Computed values

Calculations on MoO2Cl2 adsorbed on a full inhibitor layer of trichloro(propyl)silane (bound by Si(nPr)Cl3 + H* → SiC3H7Cl2* + HCl; 2.6 per nm²), less one molecule per cell, on amorphous Si$_{3}$N$_{4}$ surface with 4.3 NH$_{2}$ nm⁻² and 4.3 NH nm⁻² (1.16 nm² cell, gas at 10 Pa) with transition-state theory on rev-vdW-DF2//r2SCAN+rVV10 (remark: not checked against measurements; one patch of a glass that a learned potential made; the slab has a lower form; with estimated vibrations) yield a log10(θ) at adsorption-desorption equilibrium for the intact molecule, 400 °C, reactions ignored of -9.8.